DFT results

## Pt₄Cu₃Al (#139), ε_biax = +1% in the (001) plane
AM05 results
density of states within about 0.2 eV of the Fermi energy: 0.372 states/eV per atom

## beta-brass (CuZn)
DFT-r2SCAN results
density of states within about 0.2 eV of the Fermi energy: 0.235 states/eV per atom
average Fermi velocity: 14.05 10⁵ m/s

## Ta2Ru5Co (P4/mmm), -3% biaxial strain in the (100) plane
BEEF-vdW results
density of states within about 0.2 eV of the Fermi energy: 1.113 states/eV per atom

## Ta₂Ir (#139)
WC results
density of states within about 0.2 eV of the Fermi energy: 0.942 states/eV per atom
average Fermi velocity: 3.775 10⁵ m/s